Simulation summary

| Crystal | Case | Functional | Remark | Forward barrier from the local minimum just before the transition state [eV] | Reverse barrier from the local minimum just after the transition state [eV] |
|---|---|---|---|---|---|
| elementary step RuO$_4$* + * → RuO$_3$* + O* on Ru(10$\bar{1}$5) | - | non-spin-polarized r²SCAN+rVV10//rev-vdW-DF2 in VASP | the same calculation in rev-vdW-DF2 missed its lab check; these minima needn't be the lowest | 0.103 | 0.190 |
| reaction Ni(dmap)* → Ni(CH3N(CH3)CH2C(CH3)O)* + H* on NiSi(111) | dmap: 1-dimethylamino-2-propoxide | non-spin-polarized r²SCAN+rVV10//rev-vdW-DF2 in VASP | the same calculation in rev-vdW-DF2 missed its lab check; these minima needn't be the lowest | 1.315 | 0.087 |
| the reaction SiH2I2* → SiH2I* + I* on CoSi2(111) | - | non-spin-polarized r²SCAN+rVV10//rev-vdW-DF2 in VASP | the same calculation in rev-vdW-DF2 missed its lab check; these minima needn't be the lowest | 0.154 | 1.319 |
| elementary step SiH$_2$OH* + * → SiHOH* + H* on Mo(110) | - | non-spin-polarized r²SCAN+rVV10//rev-vdW-DF2 | the same calculation in rev-vdW-DF2 missed its lab check; these minima needn't be the lowest | 0.087 | 0.371 |
| SiCl$_3$F* → SiCl$_3$* + F* on the (10$\bar{1}$2) surface of NbSi$_2$ | - | non-spin-polarized r²SCAN+rVV10//rev-vdW-DF2 | the same calculation in rev-vdW-DF2 missed its lab check; these minima needn't be the lowest | 0.589 | 0.393 |
| surface reaction RhCl(CO)(ads) → RhCl(ads) + CO(ads) on RhAl(110) | - | non-spin-polarized r²SCAN+rVV10//rev-vdW-DF2 in VASP | the same calculation in rev-vdW-DF2 missed its lab check; these minima needn't be the lowest | 0.843 | 0.209 |
| loss of a C atom from CH$_2$C* to the Rh(111) surface, leaving CH$_2$* + C* | - | non-spin-polarized r²SCAN+rVV10//rev-vdW-DF2 | the same calculation in rev-vdW-DF2 missed its lab check; these minima needn't be the lowest | 1.559 | 0.988 |
| splitting of CH$_3$C(C)(CH$_3$)NH$_2$* into co-products CH$_3$C(C)CH$_3$* and NH$_2$* on the (111) face of iridium | - | non-spin-polarized r²SCAN+rVV10//rev-vdW-DF2 | the same calculation in rev-vdW-DF2 missed its lab check; these minima needn't be the lowest | 0.951 | 0.666 |